* interstitial H near the interface of amorphous HfO2 on amorphous InGa3Zn2O8, 1.4 Å into the amorphous InGa3Zn2O8 from interface 1, bonded to 1 O at charge +1, bonded to 1 In + 1 Zn at charge -1: HSE06 (remark: one site in one model; this method missed its lab check) A_iso(1H) of the atom with the highest spin population, q = 0 1195.7 MHz